First-principles data

* α-cristobalite SiO2(101) with 4.9 single silanols per nm², band of the symmetric N-C stretch of CH3 bonded to N (mixed with the N-N stretch of NH bonded to Hf and N; one mode per cell) at the reacting site after the step O-HfCl3* + Me2NNH2 → O-HfCl2(NHNMe2)* + HCl (earlier: HfCl4 binds at O-H and loses Cl as HCl), 1.6 nm² cell: r²SCAN+rVV10 (remark: the product may have lower forms) mean bond length ⟨r⟩ of the stretching bonds 1.469 angstrom, Cartesian interatomic force constant along the bond 17.7 eV/Å², contrib. of named motion to band 54 %
* OH-terminated amorphous InGaZnO4 (6.9 OH nm⁻²), band of the C-C stretch of CH3 bonded to C (mixed with the skeletal bend at SiH2 bonded to N and O; bend of OH bonded to Ga and In; the 4th highest in wavenumber of 4 such; one mode per cell) at the reacting site before the step O-SiH2(NHtBu)* + H2O → O-SiH2(OH)* + tBuNH2 (earlier: SiH2(NHtBu)2 binds at O-H and loses NHtBu as tBuNH2), computational cell 1.2 nm² in area: GGA-PBEsol (remark: one small patch, and a learned potential made the glass) mean bond length ⟨r⟩ of the stretching bonds 1.527 angstrom
* clean (0001) surface of ruthenium, band of the W-F stretch of F bonded to Ru and W (the higher in wavenumber of 2 such; one mode per cell) at the reacting site after the step WF6 → WF5* + F*, computational cell 1.0 nm² in area: r²SCAN+rVV10 (remark: the product may have lower forms) mean bond length ⟨r⟩ of the stretching bonds 2.021 angstrom, Cartesian interatomic force constant along the bond 7.7 eV/Å², contrib. of named motion to band 63 %
* Si(110) slab with H atoms on the remaining surface sites, band of the Ge-Si stretch of SiH2 bonded to Cl and Ge (one mode per cell) at the reacting site after the step SiH2Cl2(g) → SiH2Cl* + Cl* (at two bonded surface atoms (bare Si and bare Ge)), computational cell 1.3 nm² in area: r²SCAN+rVV10 (remark: the product may have lower forms) mean bond length ⟨r⟩ of the stretching bonds 2.401 angstrom, Cartesian interatomic force constant along the bond 7.7 eV/Å²
* β-Si3N4(0001) surface terminated with 6.0 NH2 and 6.0 NH per nm², band of the symmetric C-H stretch of CH2 bonded to two C (one mode per cell) at the reacting site after the step N-H* + Si(nPr)(OMe)3 → N-Si(nPr)(OMe)2* + MeOH, computational cell 1.5 nm² in area: GGA-PBEsol (remark: the product may have lower forms) mean bond length ⟨r⟩ of the stretching bonds 1.106 angstrom
* hydroxylated m-HfO2(-111) (2.3 terminal OH and 2.3 μ-OH per nm²), band of the C-H stretch of CH2 bonded to Al and C (the lower in wavenumber of 2 such; one mode per cell) at the reacting site after the step O-H* + AlEt3 → O-AlEt2* + C2H6, computational cell 1.3 nm² in area: GGA-PBEsol (remark: the product may have lower forms) mean bond length ⟨r⟩ of the stretching bonds 1.116 angstrom
* clean (111) surface of iridium, band of the Ir-C stretch of CH2 bonded to C and Ir (mixed with the skeletal bend at CH bonded to two C, Ir and Pt; skeletal bend at C bonded to three C and Pt; one mode per cell) at the reacting site after the step Pt(MeCp)Me3 → C9H15Pt* + H* (Pt(MeCp)Me3 dissociates at a C-H bond of the ring's methyl), computational cell 1.0 nm² in area: rev-vdW-DF2 (remark: the product may have lower forms) mean bond length ⟨r⟩ of the stretching bonds 2.140 angstrom
* bare Mo(110), band of the symmetric C-H stretch of CH3 bonded to Si (one mode per cell) at the reacting site after the step SiHMe3 → SiMe3* + H*, 1.1 nm² cell: r²SCAN+rVV10 (remark: the product may have lower forms) mean bond length ⟨r⟩ of the stretching bonds 1.096 angstrom, Cartesian interatomic force constant along the bond 29.8 eV/Å²